Simulation summary

According to HSE06-D3(BJ)//r2SCAN+rVV10, the reaction O-H* + HfCl4 → O-HfCl3* + HCl at a full inhibitor layer of 3-hexyne (bound by hexyne + H* → C6H11*; 2.5 per nm²), less one molecule per cell, on a-HfO2 with an OH site density of 6.7 sites/nm² (1.19 nm² cell) (remark: not checked against measurements; one patch of a glass that a learned potential made) has a transition-state energy relative to the separated reactants of -1.51 eV, a reaction barrier from the adsorbed state of 0.48 eV, an increase in TS energy caused by the inhibitor, relative to the uninhibited surface, each at its best site of 0.25 eV, a ΔEr for forming the adsorbed products from the non-interacting reactants of -2.07 eV and a ΔE, separated reactants → separated products of -1.51 eV. At the rev-vdW-DF2//r2SCAN+rVV10 level, the reaction [C6H5N]H* + Ru(EtCp)(dmpd) → [C6H5N]Ru(EtCp)* + Hdmpd (Ru(EtCp)(dmpd) = (2,4-dimethylpentadienyl)(ethylcyclopentadienyl)ruthenium) at a full inhibitor layer of aniline (bound by aniline → C6H6N* + ½ H2; 4.5 per nm²) on clean (100) surface of TiN (1.78 nm² cell) (remark: not checked against measurements; from a constrained structure, not a true saddle) shows a transition-state energy relative to the separated reactants of 6.86 eV. According to rev-vdW-DF2//r2SCAN+rVV10, the reaction HfCp(NMe2)3 → Hf(C5H5)(NMe2)2* + NMe2* (HfCp(NMe2)3 = (cyclopentadienyl)tris(dimethylamido)hafnium) at a full inhibitor layer of isopropanol (bound by iPrOH → C3H7O* + ½ H2; 4.0 per nm²) on clean W(110) surface (1.48 nm² cell) (remark: not checked against measurements) has a transition-state energy relative to the separated reactants of 2.62 eV, a reaction barrier from the adsorbed state of 3.29 eV and an increase in TS energy caused by the inhibitor, relative to the uninhibited surface, each at its best site of 5.00 eV. At the PBE0-D3(BJ) on r2SCAN+rVV10 geometries level, the reaction Al-O + H2S → Al-SH + H-O of one molecule with one Al-O bond in amorphous-phase Al2O3 (lowest found in a search over such bonds) (remark: barely checked against measurements; a learned potential made the glass; probably about 0.2 eV too low, to judge by coupled cluster on molecules; the search is unsure in glasses with a metal; the molecule may have easier ways to react; the attacked bond doesn't fully break; a higher saddle may lie on the way) shows a reaction barrier measured from the free molecule and the empty glass of 0.56 eV. At the RPBE//r2SCAN+rVV10 level, the reaction Hf(NMe2)4 → C8H23HfN4* + H* (by C-H scission, on the surface's metal atoms; Hf(NMe2)4 = tetrakis(dimethylamido)hafnium) on (110)-oriented Mo with a (2×1) superstructure of O in threefold hollows (one O per two surface Mo atoms) (1.12 nm² cell) (remark: r2SCAN+rVV10 missed its lab check on barriers; a lower path may exist; crowded by its periodic images; other bonds change too) shows a transition-state energy relative to the separated reactants of 1.42 eV. According to ωB97M-V//r2SCAN+rVV10, the reaction O-[C3H9Si]* + Ru(EtCp)2 → O-Ru(EtCp)* + [C3H9Si]EtCp (Ru(EtCp)2 = bis(ethylcyclopentadienyl)ruthenium) at a full inhibitor layer of hexamethyldisilazane (bound by SiMe3(NHSiMe3) + H* → SiC3H9* + SiC3H11N; 2.8 per nm²) on amorphous SiO2 with 4.1 OH per nm² (1.45 nm² cell) (remark: not checked against measurements; from a constrained structure, not a true saddle; one patch of a glass that a learned potential made; the slab has a lower form) has a transition-state energy relative to the separated reactants of 3.57 eV and a reaction barrier from the adsorbed state of 4.32 eV. At the rev-vdW-DF2//r2SCAN+rVV10 level, the reaction Hf(NMe2)4 → Hf(NMe2)3* + NMe2* (Hf(NMe2)4 = tetrakis(dimethylamido)hafnium) at a full inhibitor layer of 1-hexyne (bound by BuCCH → C6H9* + ½ H2; 6.1 per nm²), less one molecule per cell, on clean Cu(111) surface (1.48 nm² cell) (remark: not checked against measurements; a surface atom is drawn up, over an unknown barrier; from a constrained structure, not a true saddle; its electronic state is in doubt; the inhibitors move aside, over an unknown barrier) shows a transition-state energy relative to the separated reactants of 3.50 eV and a reaction barrier from the adsorbed state of 4.20 eV. At the rev-vdW-DF2//r2SCAN+rVV10 level, the reaction Hf(NMe2)4 → Hf(NMe2)3* + NMe2* (Hf(NMe2)4 = tetrakis(dimethylamido)hafnium) at a full inhibitor layer of 3-hexyne (bound by hexyne → C6H9* + ½ H2; 3.2 per nm²) on clean Ru(0001) surface (1.57 nm² cell) (remark: not checked against measurements; from a constrained structure, not a true saddle) shows a transition-state energy relative to the separated reactants of 2.90 eV, a reaction barrier from the adsorbed state of 3.65 eV and an increase in TS energy caused by the inhibitor, relative to the uninhibited surface, each at its best site of 5.46 eV. According to rev-vdW-DF2//r2SCAN+rVV10, the reaction [C6H5N]H* + HfCl4 → [C6H5N]HfCl3* + HCl at a full inhibitor layer of aniline (bound by aniline + OH* → C6H6N* + H2O; 2.3 per nm²) on hydroxylated monoclinic ZrO2(-111) facet bearing 4.5 bridging OH groups per square nanometer (1.33 nm² cell) (remark: not checked against measurements; a higher saddle may lie on the way; from a constrained structure, not a true saddle; the true top may be higher) has a transition-state energy relative to the separated reactants of -0.17 eV and a reaction barrier from the adsorbed state of 1.06 eV. At the rev-vdW-DF2 on r2SCAN+rVV10 geometries level, the reaction Si-CH3 + NH3 → Si-NH2 + CH4 of one molecule with one Si-CH3 bond in organosilicate glass (SiCOH) with one methyl group to each Si (modelled as Si22C22O33H66) (at one 1.84 Å bond picked for a low product, with the attacked Si bonded to 3 O and 1 C, and the leaving C to 3 H and 1 Si at angles of 110°, 112° and 112° to the bond) (remark: barely checked against measurements; the glass is a bond-switching model; probably about 0.2 eV too low, to judge by coupled cluster on molecules) shows a reaction barrier measured from the free molecule and the empty glass of 2.47 eV and a reaction barrier measured from the molecule's most stable state beside the bond of 2.70 eV. According to rev-vdW-DF2 on r2SCAN+rVV10 geometries, the reaction Si-C + HF → Si-F + H-C of one molecule with one Si-C bond in amorphous silicon oxycarbide with 9% C and no H (modelled as Si42C10O64) (at one 1.89 Å bond picked as typical, with the attacked Si bonded to 3 O and 1 C, and the leaving C to 4 Si at angles of 107°, 114° and 117° to the bond) (remark: barely checked against measurements; the glass is a bond-switching model; probably about 0.2 eV too low, to judge by coupled cluster on molecules) has a reaction barrier measured from the free molecule and the empty glass of 1.98 eV and a reaction barrier measured from the molecule's most stable state beside the bond of 2.26 eV. According to PBE0-D3(BJ) on r2SCAN+rVV10 geometries, the reaction Ti-O + H2 → Ti-H + H-O of one molecule with one Ti-O bond in amorphous-phase TiO2 (at one 1.87 Å bond picked for a low transition state, with the attacked Ti bonded to 5 O, and the leaving O to 3 Ti at angles of 101° and 124° to the bond) (remark: barely checked against measurements; a learned potential made the glass; other bonds change too; probably about 0.2 eV too low, to judge by coupled cluster on molecules; the search is unsure in glasses with a metal; reducing the cations instead may be far more favourable; the attacked bond doesn't fully break) has a reaction barrier measured from the free molecule and the empty glass of 1.09 eV. According to rev-vdW-DF2//r2SCAN+rVV10, the reaction [C4H7O2]* + Ru(tmm)(CO)3 → [C4H7O2]Ru(tmm)(CO)2* + CO (Ru(tmm)(CO)3 = tricarbonyl(trimethylenemethane)ruthenium) at a full inhibitor layer of butanoic acid (bound by nPrCOOH + NH2* → C4H7O2* + NH3; 4.3 per nm²), less one molecule per cell, on amorphous Si3N4 with 4.3 NH2 and 4.3 NH per nm² (1.16 nm² cell) (remark: not checked against measurements; an unconfirmed saddle; its edge-sharing tetrahedra may be unusually reactive; one patch of a glass that a learned potential made; the slab has a lower form) has a transition-state energy relative to the separated reactants of 1.67 eV and a reaction barrier from the adsorbed state of 2.21 eV. At the rev-vdW-DF2 on r2SCAN+rVV10 geometries level, the reaction Si-N + NH3 → Si-NH2 + H-N of one molecule with one Si-N bond in amorphous SiOCN containing 11 atomic percent hydrogen (modeled as Si40O40N18C10H14) (mean over 3 typical bonds) (remark: barely checked against measurements; the glass is a bond-switching model; probably about 0.2 eV too low, to judge by coupled cluster on molecules; at some sites the attacked bond doesn't fully break; at some sites a higher saddle may lie on the way) shows a reaction barrier measured from the free molecule and the empty glass of 2.72 eV. At the rev-vdW-DF2 on r2SCAN+rVV10 geometries level, the reaction B-O + H2 → B-H + H-O of one molecule with one B-O bond in amorphous Si28B6P4O75 (BPSG, 3 B : 2 P : 14 Si) (mean over 3 typical bonds) (remark: barely checked against measurements; the glass is a bond-switching model; probably about 0.2 eV too low, to judge by coupled cluster on molecules; at some sites the attacked bond doesn't fully break) shows a reaction barrier measured from the free molecule and the empty glass of 2.08 eV and a reaction barrier measured from the molecule's most stable state beside the bond of 2.16 eV. According to optB88-vdW//r2SCAN+rVV10, the reaction O-H* + Hf(NMe2)4 → O-Hf(NMe2)3* + HNMe2 (Hf(NMe2)4 = tetrakis(dimethylamido)hafnium) at a full inhibitor layer of aniline (bound by aniline + OH* → C6H6N* + H2O; 3.6 per nm²), less one molecule per cell, on wurtzite CoO(0001) with 5.7 bridging OH per nm² (a model of cobalt's native oxide) (1.40 nm² cell) (remark: not checked against measurements; the reference layer relaxed to a lower form; this method nearly closes the oxide's gap) has a transition-state energy relative to the separated reactants of -0.34 eV and a reaction barrier from the adsorbed state of 0.89 eV. At the r2SCAN+rVV10 level, the reaction [C6H6N]* + Hf(NMe2)4 → NMe2* + [C6H6N]Hf(NMe2)3 (Hf(NMe2)4 = tetrakis(dimethylamido)hafnium) at a full inhibitor layer of aniline (bound by aniline + OH* → C6H6N* + H2O; 4.2 per nm²) on Cu2O(100) model of the Cu native oxide, with 5.6 bridging OH sites per nm² (1.43 nm² cell) (remark: not checked against measurements; a surface atom is drawn up, over an unknown barrier; an inhibitor lifts off the surface, over an unknown barrier; from a constrained structure, not a true saddle) shows a transition-state energy relative to the separated reactants of 3.05 eV and a reaction barrier from the adsorbed state of 3.79 eV. At the rev-vdW-DF2 on r2SCAN+rVV10 geometries level, the reaction Si-N + HCl → Si-Cl + H-N of one molecule with one Si-N bond in hydrogenated amorphous silicon carbonitride (SiCN:H) with 39% H (modelled as Si36N22C28H54) (mean over 3 typical bonds) (remark: barely checked against measurements; the glass is a bond-switching model; probably about 0.2 eV too low, to judge by coupled cluster on molecules; many such bonds gave no path; at some sites a higher saddle may lie on the way) shows a reaction barrier measured from the free molecule and the empty glass of 0.57 eV. According to HSE06-D3(BJ)//r2SCAN+rVV10, the reaction O-H* + HfI4 → O-HfI3* + HI on a-Ta2O5 with an OH site density of 4.7 sites/nm² (1.27 nm² cell) (remark: r2SCAN+rVV10 missed its lab check on barriers; one patch of a glass that a learned potential made; the slab has a lower form) has a transition-state energy relative to the separated reactants of -2.27 eV. At the r2SCAN+rVV10 level, the reaction Si-N + NH3 → Si-NH2 + H-N of one molecule with one Si-N bond in amorphous Si2N2O (at one 1.69 Å bond picked as typical, with the attacked Si bonded to 1 O and 3 N, and the leaving N to 3 Si at angles of 90° and 156° to the bond) (remark: barely checked against measurements; a learned potential made the glass; probably about 0.2 eV too low, to judge by coupled cluster on molecules; the attacked bond doesn't fully break; a higher saddle may lie on the way) shows a reaction barrier measured from the free molecule and the empty glass of 2.43 eV and a reaction barrier measured from the molecule's most stable state beside the bond of 1.51 eV. According to optB88-vdW//r2SCAN+rVV10, the reaction MoOF4 → MoOF3* + F* on OH-terminated disordered RuO2 layer on Ru(0001) at 3.8 OH/nm², modelling native ruthenium oxide (1.57 nm² cell) (remark: r2SCAN+rVV10 missed its lab check on barriers; a structure isn't fully relaxed; its electronic state is in doubt; one patch of a glass that a learned potential made) has a transition-state energy relative to the separated reactants of -0.89 eV. At the rev-vdW-DF2 on r2SCAN+rVV10 geometries level, the reaction In-O + H2O → In-OH + H-O of one molecule with one In-O bond in amorphous In2O3 (at one 2.23 Å bond picked as typical, with the attacked In bonded to 6 O, and the leaving O to 4 In at angles of 101°, 103° and 114° to the bond) (remark: barely checked against measurements; a learned potential made the glass; other bonds change too; probably about 0.2 eV too low, to judge by coupled cluster on molecules; the search is unsure in glasses with a metal; includes a lasting rearrangement of the glass) shows a reaction barrier measured from the free molecule and the empty glass of 1.74 eV.